## tetragonal Fe4Ni5Pt4 (I4/m)
r2SCAN+SOC results
Fe orbital moment for magnetization along the c axis: 0.064 μ_B
Pt orbital moment for magnetization along the c axis: 0.084 μ_B
m_L(Fe) with spins along the a direction: 0.063 μ_B
m_L(Pt) with spins along the a direction: 0.087 μ_B